## YNi4Cd (F-43m)
DFT (LDA) results
calculated bandgap: 0.00 eV

## B-type Y2O3
TPSS results
calculated bandgap: 4.15 eV
measured: Y2O3 (Ia-3): band gap 5.5 eV

## Rb2KAg3Sb2 (R-3m)
B1WC results
calculated bandgap: 1.99 eV

## calcium copper cadmium phosphide (Ca3Cu2Cd2P4) (P-3m1), constrained to the Ca3Cu2Zn2P4 lattice
hybrid DFT (HSE06) results
calculated bandgap: 0.74 eV

## Ni2Cu2Zn intermetallic (R-3m)
hybrid DFT (HSE06) results
calculated bandgap: 0.00 eV

## FeZn13 intermetallic (C2/m), +2.4% (001) biaxial strain, out-of-plane dimension fixed
DFT (LDA) results
calculated bandgap: 0.00 eV

## sodium iron bromide (Na2FeBr4) (Cmmm), ferromagnetic alignment
HLE17 results
calculated bandgap: 0.88 eV

## Pb5 S1 Te4 (R-3m)
vdW-DF-cx results
calculated bandgap: 0.70 eV

## niobium carbide (Nb2C) (P-3m1), strained +2.4% in shear between [1-100] and [11-20]
hybrid DFT (HSE06) results
calculated bandgap: 0.00 eV
measured: unstrained NbC0.5 (alloy, orthorhombic): band gap 0 eV (a metal, no gap)

## MnNi2Ga3 intermetallic (P4/mmm)
DFT-PBEsol results
remark: not the ground state
calculated bandgap: 0.00 eV

## CdS (P63mc)
PBE0 results
calculated bandgap: 2.93 eV
measured: CdS (wurtzite, zincblende): band gap 2.42 eV (300 K, direct)

## potassium uranium copper sulfide (KUCuS3) (Cmcm), under uniaxial strain of +0.5% in the [001] direction
hybrid DFT (HSE06) results
remark: doubtful
calculated bandgap: 2.17 eV

## Zr2MnCu intermetallic (Immm), -1.5% (001) biaxial strain
optB88-vdW results
calculated bandgap: 0.00 eV

## niobium molybdenum lead germanide (Nb3Mo3PbGe) (R3), +3% strain along [0001], no Poisson relaxation
OFR2 results
calculated bandgap: 0.00 eV

## beryllium zinc lead arsenide (BeZnPb2As4) (I-42m)
hybrid DFT (HSE06) results
calculated bandgap: 0.00 eV

## Mg3Y3RhAgAu (P-6)
vdW-DF3-opt2 results
calculated bandgap: 0.00 eV

## Cd8 S3 Se1 Te4 (Pm), at p = 1 GPa
DFT-PBEsol results
calculated bandgap: 0.00 eV

## monoclinic Ga2Se3, strained +3.6% in shear between [100] and [010]
GLLB-SC results
calculated bandgap: 2.21 eV
measured: unstrained Ga2Se3 (β, Cc): band gap 1.96 eV (300 K, indirect, electroabsorption)

## strontium arsenide (SrAs) (C2/m)
DFT (r2SCAN) results
calculated bandgap: 0.00 eV

## GeGa4Se7 (P-3m1)
r2SCAN+rVV10 results
calculated bandgap: 0.00 eV

## C16H4Br4N4 (P-1), +1.2% (100) biaxial strain
HSEsol results
calculated bandgap: 2.28 eV

## hafnium vanadium bromide (HfVBr6) (P-31m), ferromagnetic alignment
TASK results
calculated bandgap: 1.43 eV

## barium manganese copper silicide (Ba4MnCuSi6) (Fmm2)
hybrid DFT (HSE06) results
remark: not the ground state
calculated bandgap: 0.00 eV

## Fe2Pt intermetallic (Fd-3m), ferromagnetic alignment
DFT (r2SCAN) results
calculated bandgap: 0.00 eV